Computed values

| crystal | symmetry | case | functional | remark | result |
|---|---|---|---|---|---|
| amorphous ternary oxide containing indium and zinc in a mole ratio of 1 to 5 | - | Zn atom (bonded to 4 O; 2.49 Å from the defect) at interstitial H (charge -1; as a hydroxyl; nearest metals Zn at 2.5 Å, Zn at 2.5 Å, Zn at 2.5 Å, Zn at 2.6 Å and Zn at 3.1 Å) | LAK on r2SCAN geometries | such values missed their lab check; a learned potential made the glass; it may ionize in a larger cell; metals trap two of the electrons, and in HSE06 such forms are almost never as stable as charge +1 | ⁶⁷Zn NMR quadrupolar coupling parameter C_Q -25.9 MHz |
| bare Nb(110) | - | ordered monolayer of the carboxylic acid C19H38O2 (R-COOH → RCOO* + ½ H2, R = octadecyl), 3.72 molecules per nm², 2 per cell | optB88-vdW on rev-vdW-DF2 geometries | this kind of calculation missed its lab check; such changes were mostly too negative; noisy by about 0.05 eV; a carboxylate has bent over, and binds through its carbon too | WF shift vs. uncoated substrate -0.97 eV |
| wurtzite AlN | P63mc | S on N's site next to a vacancy of Al, charge -1, spin 1/2, about C1 symmetry, nucleus: Al with 4 N at 1.87 to 1.90 Å, 1.87 Å from the atom with the most spin | PBEsol on HSE06 geometries | - | quadrupole coupling constant C_Q(²⁷Al) 3.81 MHz; spin density integrated over the atom's Voronoi cell 0.002 electrons |
| hydroxylated anatase TiO2(001) surface (4.7 terminal OH/nm²) | - | surface Ti atom (bonded to 5 O, and to O of the adsorbate; 1.5 Å below the adsorbate-free surface's top heavy atom) beside adsorbed atomic O, adsorbate coverage of 0.78 per nm² | r2SCAN+rVV10 | the real surface's full reconstruction is left out; a bond of the surface opens | shortest Ti–O bond length 1.78 Å; longest Ti-O bond distance 2.18 Å; length of the Ti-O bond to the adsorbed species 2.04 Å |
| InGaZnO4 (amorphous, low density, 4.75 g/cm³) | - | O atom (neighbours Ga at 1.94 Å (which has 4 O), Zn at 2.00 Å (4 O), In at 2.17 Å (5 O), In at 2.25 Å (5 O); 1.8 Å from the defect) at an O vacancy (charge +2; the missing O was bonded to 2 In and 1 Ga; nearest metals Ga at 1.7 Å, In at 2.5 Å, In at 2.7 Å, Zn at 3.1 Å and In at 3.4 Å), convolved with a 1 eV broadening function, energies calibrated on the observed peak of ZnO | LAK with a full core hole on r2SCAN geometries | not checked against measurements; a learned potential made the glass | peak absorption cross section at the oxygen K edge (1st peak out of 3) 1.08 Mb; O K-edge XAS intensity at the top of peak 2 of 3 (as a cross section) 0.82 Mb; O K-edge XANES peak cross-section (peak 3 of 3) 0.46 Mb |
| clean monoclinic HfO2(-111) surface | - | surface O atom (bonded to 3 Hf, and to Ta of the adsorbate; 0.3 Å below the adsorbate-free surface's top heavy atom) beside the adsorbed product of the step Ta(NMe2)5 → Ta(NMe2)4* + NMe2*, adsorbate coverage of 0.76 per nm² | PBEsol ΔSCF on r2SCAN+rVV10 geometries | its lab check passed, but had no case like this; the product may have lower forms | E_B(O 1s) (adsorbate-free surface E_vac = 0, calibrated to one experimental line) 535.81 eV; O 1s CLS relative to the substrate component 0.15 eV |
| Si(111) with a monolayer of H (one on each outermost Si atom) | - | etch step (*Si)3Si(OCH3) + HF(g) → (*Si)2SiF(OCH3) + *SiH (HF breaking the Si-Si back bond), periodic slab with a lateral area of 1.15 nm² | r2SCAN+rVV10 | not checked against measurements | E_ads of the reactant (negative if bound) -0.46 eV; ΔE (separated reactants → product) -0.58 eV |
| rearranged a-Si3N4 slab with NH2 and NH species | - | one impact of a neutral 25 eV Cl atom, target at 0 K, bombarded at normal incidence, line of incidence 1.12 Å from N (4.2 Å below the surface) and 0.41 Å from Si (5.2 Å below), depth zero at the highest host atom, negative on the vacuum side | r2SCAN molecular dynamics | one trajectory, not a mean; a learned potential made the glass | instantaneous penetration depth of the projectile at 0.8 fs -1.04 Å; instantaneous penetration depth of the projectile at 6.1 fs -0.41 Å; instantaneous penetration depth of the projectile at 11.4 fs 0.22 Å; instantaneous penetration depth of the projectile at 16.8 fs 0.85 Å; instantaneous penetration depth of the projectile at 22.1 fs 1.48 Å; instantaneous penetration depth of the projectile at 27.5 fs 2.11 Å |
| zircon (ZrSiO4) | - | H at an interstitial site next to a Zr vacancy, charge state -3, C1 symmetry | RPBE at r2SCAN's lattice | - | bond length r(H–O) in the defect centre 0.982 Å; H···O distance from the defect H atom to the nearest acceptor it points toward 2.086 Å |
| LaF3(0001) | - | ligand transfer F* + AlCl(CH3)2 → CH3* + AlFCl(CH3), which hands CH3 to a top La atom (originally bonded to 9 F; already with 2 CH3 in place of as many F), 1.33 nm² cell | ωB97M-V//r2SCAN+rVV10 | not checked against measurements | reactant adsorption energy before reaction (negative means binding) -1.87 eV; E(adsorbed products) − E(separated reactants) -1.00 eV |
| clean β-Mo2N(001) slab | - | ordered monolayer of the thiol C8H18S (R-SH → RS* + ½ H2, R = octyl), areal density 5.54 nm⁻², 1-molecule supercell | optB88-vdW on rev-vdW-DF2 geometries | not checked against measurements; r2SCAN+rVV10's magnetism here may be an artefact; the uncoated surface has a lower, rebuilt form | reaction energy per molecule relative to the uncoated surface and gas-phase molecules (negative = favorable) -2.82 eV |
| Ni2Al3 | P-3m1 | Ta on Ni's site, rich limits set by the pure elements or spontaneous vacancies, ignoring other compounds | optB86b-vdW on r2SCAN geometries | not checked against measurements; may not be converged with the cell's size | solution energy of Ta under Ni-rich conditions, relative to bulk Ta 3.93 eV; solution energy of Ta under Al-rich conditions, relative to bulk Ta 2.38 eV |
| α-quartz silicon dioxide | - | Zr substituting for Si next to S substituting for O, charge +1, spin 1/2, about C1 symmetry, nucleus: O with 2 Si at 1.60 to 1.62 Å, 3.05 Å from the atom with the most spin, the higher in isotropic coupling's size of 2 such | DD-PBE0 on HSE06 geometries | - | a_iso(¹⁷O) -3.06 MHz; ¹⁷O anisotropic hfi parameter (A∥ − a)/2 -3.57 MHz; ¹⁷O C_Q -5.45 MHz; spin density integrated over the atom's Voronoi cell 0.020 electrons |
| the reactant complex of the gas-phase reaction Mo(cyclo[CH2CHCHCHCHCHCH])(CO)2 + Si(OH)(OSiH3)3 → MoH(OSi(OSiH3)3)(cyclo[CH2CHCHCHCHCHCH])(CO)2 | - | singlet; second reactant: a molecular model of a lone silanol; surface modeled: silica | ωB97X-D3(BJ) | - | entropy change from the isolated reactants at 298 K and 1 bar -225.9 J/(mol K); Mo···Si separation in the additional bonding contact between the reactants 2.48 Å; Mayer bond order of the additional Mo–Si bond between the two reactants 0.71; Mo···H separation in the additional bonding contact between the reactants 1.74 Å; Mayer bond order of the additional Mo–H bond between the two reactants 0.54; C···Si separation in the additional bonding contact between the reactants 2.64 Å |
| amorphous ternary oxide containing indium and zinc in a mole ratio of 1 to 1 | - | O atom (bonded to 1 In and 3 Zn; 1.83 Å from the defect) at interstitial H (charge +1; as a hydroxyl; nearest metals Zn at 2.5 Å, Zn at 2.6 Å, Zn at 2.6 Å, In at 2.6 Å and In at 2.8 Å) | HSE06 on r2SCAN geometries | such values missed their lab check; a learned potential made the glass | ¹⁷O quadrupole coupling constant (C_Q) -3.26 MHz |
| reaction Rh(acac)(cod)* → Rh(cyclo[CH2CH2CHCHCH2CHCHCH])(acac)* + H* on Rh(211) | - | acac: acetylacetonate, cod: 1,5-cyclooctadiene | harmonic transition-state theory on optB88-vdW//rev-vdW-DF2 | the same calculation in rev-vdW-DF2 missed its lab check on barriers; an adsorbate's ring lies on the surface, and has nearly left its metal | log10 of the reverse reaction rate per site in s⁻¹ at unit coverages and 300 °C 0.8 |
| amorphous In-Zn oxide (In:Zn = 5:1) | - | In atom (bonded to 5 O; 3.71 Å from the defect) at an O vacancy holding one H (charge +1; as H on metal; the missing O was bonded to 3 In and 1 Zn; nearest metals In at 2.1 Å, In at 2.2 Å, In at 2.6 Å, Zn at 3.3 Å and In at 3.4 Å) | r2SCAN | not checked against measurements; a learned potential made the glass; without the cell's charged background, about 0.2 eV higher per unit of positive charge; with the core hole its sign may differ | In 1s binding energy shift in the initial-state approximation, relative to the In mean in the pristine film -0.18 eV; In 1s binding energy shift in the initial-state approximation, relative to the same atom without the defect -0.14 eV |
| a single Bi adatom at an A step (with a square microfacet) of Al(111) | - | - | RPBE | the same calculation in r2SCAN+rVV10 missed its lab check on metal adatoms | atomic adsorption energy at the ascending step edge, relative to the free atom (negative if bound) -2.750 eV |
| amorphous ternary oxide containing indium and gallium in a mole ratio of 3 to 1 | - | O atom (bonded to 1 In and 2 Ga; 3.29 Å from the defect) at an O vacancy holding one H (charge +1; as H on metal; the missing O was bonded to 3 In and 1 Ga; nearest metals In at 2.0 Å, In at 2.4 Å, Ga at 2.5 Å, In at 2.6 Å and In at 2.8 Å) | r2SCAN | such values missed their lab check; a learned potential made the glass; includes a lasting rearrangement of the glass | ¹⁷O quadrupole coupling constant (C_Q) 5.72 MHz; asymmetry parameter η of the electric field gradient tensor 0.04 |
| amorphous Ga2O3 | - | Ga atom (bonded to 5 O; 2.14 Å from the defect) at an O vacancy (charge +2; the missing O was bonded to 3 Ga; nearest metals Ga at 1.8 Å, Ga at 2.1 Å, Ga at 2.4 Å, Ga at 2.8 Å and Ga at 3.3 Å) | LAK on r2SCAN geometries | such values missed their lab check; a learned potential made the glass; the structure isn't a minimum in HSE06; includes a lasting rearrangement of the glass | C_Q(⁷¹Ga) 12.6 MHz |
| bare, unpassivated amorphous Al2O3 | - | surface Al atom (bonded to 3 O, and to Ru of the adsorbate; 0.5 Å below the adsorbate-free surface's top heavy atom) beside intact adsorbed RuCp2, adsorbate coverage of 0.90 per nm² | PBEsol ΔSCF on r2SCAN+rVV10 geometries | its lab check passed, but had no case like this; one small patch, and a learned potential made the glass; its calibration, in a metal, may not carry over; a bond of the surface opens | E_B(Al 2p3/2) (adsorbate-free surface E_vac = 0, calibrated to one experimental line) 80.00 eV |
| dititanium nitride | P42/mnm, #136 | migration of the He interstitial | r2SCAN+rVV10 on rescaled r2SCAN geometries | not checked against measurements; in at least one functional the barrier is too small to resolve | diffusion barrier along [001] without ZPE correction 0.03 eV; activation energy for migration parallel to [001] including r2SCAN zero-point energy 0.02 eV |
| monoclinic zirconium dioxide | - | F at an interstitial site next to Nb substituting for Zr, charge -2, spin 1, about C1 symmetry, nucleus: Zr with 7 O at 2.08 to 2.25 Å, 3.51 Å from the atom with the most spin | DD-PBE0 on HSE06 geometries | hardly checked against measurements for such a metal; the isotropic part lacks core polarization | ⁹¹Zr dipolar hyperfine term T (A∥ = a_iso + 2T) -0.29 MHz |
| rhombohedral bismuth(III) telluride | R-3m, #166 | Co substituting for Bi | r2SCAN+rVV10 with HSE06 band edges | a charge may not be stable; a further charge may be stable; this method missed its lab check | lowest value of q among the stable charge states -2 e |